When the reaction Hf(MeCp)2Me(OMe) → Hf(MeCp)2(OMe)* + Me* (Hf(MeCp)2Me(OMe) = methoxo(methyl)bis(methylcyclopentadienyl)hafnium) on bare amorphous HfO2 (1.19 nm² cell) is calculated with r2SCAN+rVV10 (remark: not checked against measurements; one patch of a glass that a learned potential made), the ΔE_rxn (separated reactants → adsorbed products) is -2.94 eV.